Computed values

A surface Hf atom (bonded to 6 O, and to Cl of the adsorbate; 3.1 Å below the adsorbate-free surface's top heavy atom) beside intact adsorbed GeCl4 on amorphous HfO2 with 6.7 OH per nm² (coverage 0.84 per nm²) was studied in r2SCAN ΔSCF on r2SCAN+rVV10 geometries (remark: its lab check passed, but had no case like this; one small patch, and a learned potential made the glass; its calibration, in a metal, may not carry over; at best metastable, as a reacted form is lower; less sure for a transition metal in a compound), where its core-level Hf 4f7/2 binding energy (from the vacuum level of the adsorbate-free surface, calibrated to one measured line) equals 21.09 eV.